monoclinic Cd10S2Te3Se5 (Pm) by PET-OMat-S (machine-learned potential) => formation energy from the elements -0.56 eV atom⁻¹
Ba3Sr3BiSb2Cl3 (Cm) by rMS-RPBEl (remark: doubtful: it includes the strain energy of another functional's geometry) => mixing enthalpy with respect to R3m BaSrSbCl and R3m BaSrBiCl -0.228 meV per atom
triclinic Zn3Cd3STe5 (P1), neutral Zn_Cd center (site 1 of 3), 24-atom supercell by rev-vdW-DF2 => computed widest gap in the density of states around EF 0.436 eV, computed highest occupied to lowest unoccupied eigenvalue gap 0.436 eV
cubic Cs2SeCl6(110) (Fm-3m), 14.5 Å slab by HSE => E_vac − E_CBM 3.61 eV
tetragonal AgAuMn(100) (I4mm), 8.3 Å slab by HSE => computed bandgap 0.00 eV
monoclinic IrV11 (C2/m) by optB88-vdW => mean density of states in a window of roughly ±0.4 eV centred on EF 1.266 states/eV per atom
orthorhombic ordered Cd0.5Zn0.5S(110) (Pmn2_1), 3.4 Å slab by GGA-PBEsol => computed bandgap 2.34 eV
rhombohedral Bi3Ir4SbSe4 (R3) by HSEsol => median optical transition energy E_med 3.493 eV
orthorhombic VCu2RbS4 (Ama2), Cs_Rb center, substitution level 1/4 by GGA-PBEsol => energy of substitution -0.17 eV
cubic TaHfK2O6 (Fm-3m), Y_K center, substitution level 1/8 by r²SCAN => lattice parameter a 8.112 Å, mean distance between the dopant and its 12 nearest neighbours 2.762 Å, per-atom volume change ΔV/V0 -1.081 %
Hf3Zr2S5Se5 (Cm), sheet, 2 layers by rev-vdW-DF2 => computed bandgap 0.54 eV
rhombohedral ZnCs4As2(11-20) (R-3m), 9.2 Å slab by optB88-vdW => E_vac − E_VBM 1.95 eV